Within PBE, a P atom occupying a N lattice site in rock-salt ZrN (space group Fm-3m, no. 225) (25% P-doped) is found to have a DOS near E_F (about ±0.4 eV) of 0.394 states/eV per atom. Within r2SCAN, a neutral F vacancy in Rb3KH2F2 (space group I4/mmm) (32-atom cell) is found to have a M_tot per cell of 1 Bohr magnetons and a largest single-site spin moment (m_max) of 0.017 Bohr magnetons. Experimentally, NaTaO3 (Pnma) has a band gap of 4.0 eV (perovskite, approximate). Within HSE06, orthorhombic NaTaO3 (space group Pnma) is found to have a calculated band gap E_g of 4.09 eV. Within SevenNet-0 (machine-learned potential), the (100) surface of LaNi2B2C (space group I4/mmm) (7.6 Å film) is found to have a surface energy γ of 1.23 J/m2.